[r²SCAN] YScCSe (space group P-3m1): interband ε2 (0.5 eV) = 0.05, interband ε2 (0.75 eV) = 4.6, interband ε2 (1 eV) = 5.7, interband ε2 (1.25 eV) = 4.4, interband ε2 (1.5 eV) = 4.9, interband ε2 (2 eV) = 8.9
[r²SCAN] Sn (space group I4_1/amd): reflectance (450 nm) = 88 %, reflectance (550 nm) = 85 %, reflectance (633 nm) = 86 %, reflectance (650 nm) = 86 %